DFT results

- Te2SeSO8 in Cm, -2.4% uniaxial strain along [100], other dimensions held: DFT-HSE06 mean distance to the nearest neighbour 1.703 Å, shortest distance from O to its first shell of neighbours 1.502 Å, longest distance from O to its first shell of neighbours 2.025 Å
- RhZnTi$_{4}$ in #129, uniaxial ε_[110] = +1.5%, ε$_{⊥}$ = 0: DFT-r2SCAN mean distance to the nearest neighbour 2.711 Å, shortest distance from Ti to its first shell of neighbours 2.677 Å, longest distance from Ti to its first shell of neighbours 3.512 Å
- WTa$_{3}$ in #71, applied [100]–[010] shear of +3.6%: DFT-r2SCAN mean distance to the nearest neighbour 2.765 Å, shortest distance from W to its first shell of neighbours 2.760 Å, longest distance from W to its first shell of neighbours 2.877 Å
- InAgSr$_{6}$ in #139, uniaxial ε_[110] = +1.5%, ε$_{⊥}$ = 0: DFT-r2SCAN mean distance to the nearest neighbour 3.629 Å, shortest distance from Ag to its first shell of neighbours 3.470 Å, longest distance from Ag to its first shell of neighbours 3.470 Å